HSE06 gives hexagonal neptunium(III) chloride in P6_3/m, no. 176 (uniaxially strained by +1.5% along [0001], zero transverse strain) a calculated energy band gap of 3.2 eV.

PBEsol predicts that rhombohedral RbAuF6 in R-3, no. 148 ((0001) plane strained biaxially by +1%, remaining dimensions unchanged) has a calculated energy band gap of 2.3 eV.

PBEsol gives tetragonal Rb2FeF5 in P4/mmm, no. 123 (+3% uniaxial deformation along [001]) (remark: doubtful: two programs disagree under PBEsol) a calculated energy band gap of 1.2 eV.

r2SCAN predicts that η2-AlCu (biaxially strained by +0.75% in the (001) plane) has a calculated energy band gap of 0.0 eV. In experiments on unstrained AlCu (C2/m), the band gap is 0 eV (metallic, no gap).

PBEsol gives tetragonal BaAuRhP2 in I-4m2, no. 119 a calculated energy band gap of 0.0 eV.

HSE06 gives monoclinic Nb2InO6 in C2/m, no. 12 a calculated energy band gap of 0.0 eV.

LDA (VWN) predicts that monoclinic TaNb3N4 in C2/c, no. 15 has a calculated energy band gap of 0.0 eV.

HSE06 predicts that monoclinic AuCrTe2 in Cm, no. 8 (lattice parameters set to AgCrTe2 values) has a calculated energy band gap of 0.0 eV.

B3PW91 gives tetragonal CaMg2P2 in I4/mmm, no. 139 a calculated energy band gap of 1.5 eV.

PBEsol+D3(BJ) gives hexagonal UPd2Sn3 in P6/mmm, no. 191 (remark: not the ground state) a calculated energy band gap of 0.0 eV.

LDA predicts that trigonal Sn4TeS7 in P3m1, no. 156 has a calculated energy band gap of 0.7 eV.

GW (G₀W₀@r2SCAN) predicts that orthorhombic Ca4MgTe4S in Immm, no. 71 has a calculated energy band gap of 3.1 eV.